Calculated properties

Task: estimate the HSE06 on r2SCAN geometries result for the recoil ejection of Hf(OH) from the surface of amorphous HfO2 surface with 6.7 OH per square nanometre (T = 0 K, supercell area 1.19 nm², outward normal recoil of the whole Hf(OH) species, with its Hf atom 3.64 Å deeper than the topmost atom and 5 Hf–O bonds to the surface) (remark: not checked against measurements; a learned potential made the glass).
Answer: unrelaxed binding energy of Hf(OH) (cost of removal as a neutral unit, all atoms fixed) 19.91 eV